Calculated properties

Crystal	Method	Remark	Thermochemical onset at 0 K [eV]
gas-phase ion-pair formation e⁻ + AlH2Et → AlHEt⁺ + H⁻ + e⁻	CCSD(T)//ωB97X-D3(BJ)	not checked against measurements	9.40
gas-phase ion-pair formation e⁻ + SnMe3(CH2Ph) → SnMe3⁺ + CH2Ph⁻ + e⁻	ωB97M-V//ωB97X-D3(BJ)	not checked against measurements	7.98